Compound & Space group & Theory & Result \\
\hline
Rh5NiCu4 & P3m1 & HSEsol & density of states within about 0.2 eV of the Fermi energy 0.766 states/eV per atom \\
K$_{3}$OsS$_{4}$ & I4/mmm & r2SCAN & enthalpy of formation -0.69 eV atom⁻¹ \\